Simulation summary

elementary step *SiIOC(CH3)(CHC(CH3)(O)) → *acac + *SiI over CoSi2(111) (Si-terminated), acac: acetylacetonate | optB88-vdW//rev-vdW-DF2 (remark: the same calculation in rev-vdW-DF2 missed its lab check) | activation barrier relative to the adsorbed reactant 1.28 eV
dissociation of adsorbed C2H5 into adsorbed CH3CH and H on the Al/Co-terminated CoAl(110) surface | r2SCAN+rVV10//rev-vdW-DF2 (remark: the same calculation in rev-vdW-DF2 missed its lab check; the slab's lower magnetic state isn't used) | activation barrier relative to the adsorbed reactant 0.31 eV
dissociation of adsorbed CH3C(CH2)CH2 into adsorbed CH3C(CH)CH2 and H on the Al/Sc-terminated Al3Sc(111) surface | RPBE//rev-vdW-DF2 | activation barrier relative to the adsorbed reactant 1.01 eV
CH2* → CH* + H* step on the Si-terminated PtSi(011) slab (axes b < a < c) | optB88-vdW//rev-vdW-DF2 (remark: the same calculation in rev-vdW-DF2 missed its lab check) | activation barrier relative to the adsorbed reactant 1.85 eV
Ru(C2H4)F4(ads) → RuF4(ads) + C2H4(ads) on RuAl(100) with Al termination | RPBE//rev-vdW-DF2 (remark: only an estimate, as no saddle converged) | activation barrier relative to the adsorbed reactant 0.79 eV
dissociation of adsorbed CH3CH2CH into adsorbed CH3CH2C and H on Ru(0001) | RPBE//rev-vdW-DF2 | activation barrier relative to the adsorbed reactant 0.03 eV
the reaction SiH3CH3* → SiH2CH3* + H* on Si-terminated tetragonal WSi2(112) | r2SCAN+rVV10//rev-vdW-DF2 (remark: the same calculation in rev-vdW-DF2 missed its lab check) | activation barrier relative to the adsorbed reactant 0.34 eV | apparent activation energy relative to the gas-phase reactant 0.02 eV
the reaction Ni(cyclo[C(CHCH3)CHCHCHCH])* → Ni* + cyclo[C(CHCH3)CHCHCHCH]* on Ni(111) | optB88-vdW//rev-vdW-DF2 (remark: the same calculation in rev-vdW-DF2 missed its lab check) | activation barrier relative to the adsorbed reactant 0.32 eV